With r²SCAN, we obtain for Sr$_{2}$HfZrO$_{6}$ (space group Cm) an energy of formation of -3.51 eV per atom.

With PET-MAD-S 1.6+D3(BJ) (machine-learned potential), we obtain for Na2AgCuTe2 (space group P-6m2, no. 187) an energy of formation of -0.58 eV per atom.

With PBEsol, we obtain for Na$_{2}$BaS$_{2}$ (space group P$\bar{3}$m1) an energy of formation of -1.50 eV per atom.

With PBEsol, we obtain for KAlO$_{2}$ (space group P$\bar{3}$m1) an energy of formation of -2.40 eV per atom. Experiment gives KAlO2 (Pbca) a formation enthalpy of -1141 kJ/mol, or -2.956 eV/atom (298 K).

Calculations on Co2ZnGe2 (space group P-3m1) with r²SCAN yield an energy of formation of -0.02 eV per atom.

With PBEsol, we obtain for Zr2TaSiC4 (space group P3m1) an energy of formation of -0.03 eV per atom.

With MS2, we obtain for Mo2Al (space group P-3m1) an energy of formation of -0.16 eV per atom.

Calculations on Na2AgAsTe4 (space group I-4, no. 82) with HSE06 yield an energy of formation of -0.39 eV per atom.

With LDA, we obtain for Ta2Ru (space group P-3m1) an energy of formation of -0.29 eV per atom.

Calculations on HfNbZn$_{6}$ (space group P4/mmm) with optB88-vdW yield an energy of formation of -0.27 eV per atom.

With r²SCAN+rVV10, we obtain for Nb$_{3}$Te$_{2}$ (space group I4/mmm) (remark: doubtful: it includes the strain energy of another functional's geometry) an energy of formation of -0.42 eV per atom.

Calculations on CsLiSO$_{4}$ (space group F$\bar{4}$3m) with r²SCAN yield an energy of formation of -2.06 eV per atom.

With OFR2, we obtain for BaScB$_{2}$O$_{6}$ (space group R$\bar{3}$) an energy of formation of -2.75 eV per atom.

Calculations on Mg2Sn3S3Se2 (space group R-3m) with r²SCAN yield an energy of formation of -0.81 eV per atom.

Calculations on Ba2Bi2O2TeS2 (space group C2/m) with SevenNet-0 (machine-learned potential) yield an energy of formation of -1.45 eV per atom.

Calculations on CsKLuInCl$_{6}$ (space group R3) with r²SCAN yield an energy of formation of -2.16 eV per atom.

Calculations on KTl$_{2}$TaO$_{4}$ (space group Cm) with PBEsol yield an energy of formation of -1.84 eV per atom.

With PBEsol, we obtain for LaHfGe (space group P4/nmm) an energy of formation of -0.62 eV per atom.

Calculations on BaSr$_{3}$Mg$_{2}$As$_{4}$ (space group Cm) with MACE-MPA-0 (machine-learned potential) yield an energy of formation of -1.03 eV per atom.

With r²SCAN+D3(BJ), we obtain for Cd$_{4}$S$_{3}$Se (space group Cm) (remark: doubtful: it includes the strain energy of another functional's geometry) an energy of formation of -0.82 eV per atom.

With PET-OMAD-S (machine-learned potential), we obtain for BaCaAuSb (space group F$\bar{4}$3m) an energy of formation of -0.85 eV per atom.

With PBEsol, we obtain for CePdBi (space group P6$_{3}$/mmc) an energy of formation of -0.70 eV per atom.

Calculations on Zr$_{2}$CuAl$_{2}$ (space group P4/mbm) with r²SCAN+rVV10 (remark: doubtful: it includes the strain energy of another functional's geometry) yield an energy of formation of -0.41 eV per atom.

With MACE-MPA-0 (machine-learned potential), we obtain for CdSnPAs (space group R3m) an energy of formation of -0.11 eV per atom.